{"compound": "SnPbSSe", "system": "2D sheet, +0.75% in-plane biaxial strain", "method": "HSE06@PBE", "remark": "doubtful", "E_vac − E_CBM [eV]": 3.22}
{"compound": "Pd3Au", "space_group": "Pm-3m", "system": "keeping the Cu3Au lattice", "method": "PET-OMat-S (machine-learned potential)", "remark": "without LO-TO splitting", "top zone-centre optical mode [cm⁻¹]": 287}